[r2SCAN on HSE06 geometries] cubic diindium trioxide, defect pair of indium-site zinc and indium-site hafnium (Zn_In–Hf_In), charge +1, spin 1/2, on the In site with 6 O at a mean 2.19 Å and the In site with 6 O at a mean 2.19 Å, about C1 symmetry, nucleus: Zn with 6 O at 2.06 to 2.31 Å, part of the defect, 2.08 Å from the atom with the most spin (remark: a lower, rearranged state exists): quadrupole coupling eQVzz/h of ⁶⁷Zn = 7.41 MHz, net spin on the atom (in its Voronoi cell) = 0.042 electrons